Calculated properties

r2SCAN meta-GGA gives the Ti-Rh-Ir-Ga compound TiRhIrGa (space group F-43m) a reflectance (λ = 450 nm) of 43 %, a reflectance (λ = 550 nm) of 49 %, a reflectance (λ = 633 nm) of 50 % and a reflectance (λ = 650 nm) of 50 %. r2SCAN meta-GGA predicts that the Sc-Mg-Pd-Ga compound Sc2MgPd4Ga (space group P4/mmm) has a resistivity–mean free path product along the worst axis of 9.93 ×10⁻¹⁶ Ω m². r2SCAN meta-GGA gives the Au-Zn-Ga compound Au4ZnGa (space group Cmc21) an imaginary dielectric function ε2 (interband only) at 3 eV of 8.2 and an imaginary dielectric function ε2 (interband only) at 5 eV of 4.4. HSE06 hybrid DFT predicts that the titanium niobium oxide Ti3NbO8 (space group Cmc21) has a theoretical min. direct gap of 1.11 eV.